Calculated properties

## Ba3Ca in P4/mmm, (110) surface, 16.9 Å film
HSE06 results
theoretical band gap: 0.00 eV

## rhombohedral ordered Hf₀.₂₅Zr₀.₇₅Se₂ in R-3m, nanosheet, 3L
HISS+SOC results
theoretical band gap: 1.11 eV

## L12 UIr₃, (111) surface, 11.6 Å thick layer
r²SCAN results
theoretical band gap: 0.00 eV
experiment: bulk UIr3 (AuCu3 type, Pm-3m): band gap 0 eV (a metal, no gap)

## orthorhombic Mo1 Se1 Te3 W1 in Pmn2₁
r²SCAN+rVV10 results
theoretical band gap: 0.88 eV

## CsLi2Sb in Pmmn
HSE06 results
theoretical band gap: 1.40 eV

## monoclinic Mo1 S6 Sn1 W1 in Cm, nanosheet, thickness 1 layer
HISS+SOC results
theoretical band gap: 1.12 eV

## trigonal Au6 Ca2 Sb1 in P-3m1, (10-10) surface, 5.5 Å thick layer
HSE06 results
theoretical band gap: 0.00 eV

## rhombohedral La1 Se1 Te1 Tl1 in R3m, (11-20) surface, 4.5 Å thick layer
HSE06 results
theoretical band gap: 2.79 eV

## orthorhombic Bi1 Sc5 Se4 in Immm
r²SCAN results
theoretical band gap: 0.00 eV

## monoclinic Be2 Hg1 S4 Zn1 in Cm, (010) surface, 9.2 Å thick layer
HSE06 results
theoretical band gap: 3.16 eV

## KCNS in Pbcm, (010) surface, 6.6 Å film
HSE06@PBE results
theoretical band gap: 5.45 eV

## trigonal In3 Ni1 Pd1 in P-3m1, (11-20) surface, 6.7 Å thick layer
HSE06 results
theoretical band gap: 0.00 eV